First-principles data

When a (11$\bar{2}$0) slab of Ra$_{4}$CuAsS$_{3}$ [P6$_{3}$/mmc, #194] is calculated with DFT-r2SCAN, the surface energy is 0.63 J/m2.
When the (001) surface of Ag7NiAl8Te15I [P1] (no spin) is calculated with DFT-r2SCAN, the surface energy is 0.22 J/m2.
We ran DFT-r2SCAN on a (001) slab of LuCuSe$_{2}$ [Pnma, #62] and found that its surface energy is 0.44 J/m2.
We ran DFT (LDA) on the (001) surface of La5Sc [Cmcm] and found that its surface energy is 0.91 J/m2.
When a (12$\bar{3}$8) slab of Cu$_{6}$GaGe [R$\bar{3}$m, #166] is calculated with DFT-r2SCAN, the surface energy is 1.22 J/m2.
We ran DFT-r2SCAN on a (130) slab of Zr$_{3}$NiN [Cmcm, #63] (NSP calculation) and found that its surface energy is 1.87 J/m2.
We ran DFT-r2SCAN on the (11-21) surface of Mg3Ta4O12F2 [P3] and found that its surface energy is 1.19 J/m2.
When a (110) slab of Na$_{3}$BO$_{4}$ [P2$_{1}$/c, #14] is calculated with DFT-r2SCAN, the surface energy is 0.50 J/m2.
We ran DFT-r2SCAN on a (101) slab of Ca$_{3}$AlGe$_{2}$ [Pnma, #62] and found that its surface energy is 0.65 J/m2.
We ran DFT-r2SCAN on the (103) surface of AgCd2BS4 [I-42m] and found that its surface energy is 0.43 J/m2.
When a (001) slab of Pb$_{2}$Sc$_{5}$Zr$_{2}$N$_{6}$ [I4/mmm, #139] is calculated with r2SCAN+rVV10, the surface energy is 0.39 J/m2.
We ran DFT-r2SCAN on a (02$\bar{2}$1) slab of Ac$_{3}$AsS$_{3}$ [R3c, #161] (remark: may be polar) and found that its surface energy is 0.80 J/m2.
When the (110) surface of Ta2O5 [I4/m] is calculated with DFT-r2SCAN, the surface energy is 0.91 J/m2.
When the (0001) surface of Li4Zn3S5 [R3m] is calculated with DFT-r2SCAN (remark: may be polar), the surface energy is 0.51 J/m2.
We ran DFT-r2SCAN on a (10$\bar{1}$2) slab of ZrCuSn [P6$_{3}$/mmc, #194] and found that its surface energy is 1.33 J/m2.
When a (110) slab of TaGa$_{2}$Al [I4/mmm, #139] is calculated with DFT-r2SCAN, the surface energy is 1.49 J/m2.